Computed values

HISS run on an O vacancy near the interface of amorphous ZrO2 on amorphous Al2O3, 0.6 Å into the amorphous ZrO2 from interface 1, at a site bonded to 3 Zr (remark: one site in one model; shallow levels aren't counted; a lower structure may be missing) finished: preferred charge state for a Fermi level at the valence band top of amorphous ZrO2 = 2 e, charge state of lowest formation energy at the conduction band minimum of amorphous ZrO2 = 0.00 e